{"formula": "gas-phase dissociative electron attachment e⁻ + SnCl4(PMe3) → SnCl3(PMe3)⁻ + Cl", "xc": "r2SCAN-D4//ωB97X-D3(BJ)", "remark": "not checked against measurements", "0 K thermochemical limit for the reaction [eV]": 0.16}
{"formula": "the gas-phase dissociative ionization e⁻ + Ru(PhEt)(cod) → Ru(PhEt) + cod⁺ + 2 e⁻", "case": "PhEt: ethylbenzene, cod: 1,5-cyclooctadiene", "xc": "ωB97M-V//ωB97X-D3(BJ)", "remark": "not checked against measurements; the double hybrid and the other functionals disagree", "0 K thermochemical limit for the reaction [eV]": 12.13}
{"formula": "gas-phase dissociative electron attachment e⁻ + Zr(NEt2) → Zr + NEt2⁻", "xc": "ωB97M-V//ωB97X-D3(BJ)", "remark": "not checked against measurements; a ground state's spin is unsure; an atom's spin-orbit lowering may be too small", "0 K thermochemical limit for the reaction [eV]": 2.71}
{"formula": "gas-phase dissociative electron attachment e⁻ + HfCpF3 → HfCpF2 + F⁻", "xc": "r2SCAN-D4//ωB97X-D3(BJ)", "remark": "not checked against measurements", "0 K thermochemical limit for the reaction [eV]": 3.44}
{"formula": "reaction Ir(SiH3)(CO)3(g) + e⁻ → Ir(SiH3)(CO)2⁻(g) + CO(g)", "xc": "B2GP-PLYP-D3(BJ)//ωB97X-D3(BJ)", "remark": "not checked against measurements", "0 K thermochemical limit for the reaction [eV]": -0.10}
{"formula": "the gas-phase dissociative ionization e⁻ + ZnCpMe → ZnMe + Cp⁺ + 2 e⁻", "xc": "PBE0-D3(BJ)//ωB97X-D3(BJ)", "remark": "not checked against measurements", "0 K thermochemical limit for the reaction [eV]": 11.22}
{"formula": "e + AsCl → As+ + Cl- + e (ion-pair production, gas phase)", "xc": "B2GP-PLYP-D3(BJ)//ωB97X-D3(BJ)", "remark": "not checked against measurements; an atom's spin-orbit lowering may be too small", "0 K thermochemical limit for the reaction [eV]": 9.25}
{"formula": "gas-phase dissociative ionization e⁻ + SbMe2(NHMe) → SbMe(NHMe) + CH3⁺ + 2 e⁻", "xc": "ωB97M-V//ωB97X-D3(BJ)", "remark": "not checked against measurements", "0 K thermochemical limit for the reaction [eV]": 12.19}